Zr2TiNi4Si4 (Imm2) | BEEF-vdW (remark: doubtful: it includes the strain energy of another functional's geometry) | alloy formation enthalpy from the Immm parent compounds Ti3Ni4Si4 and Zr3Ni4Si4: -4.907 meV/atom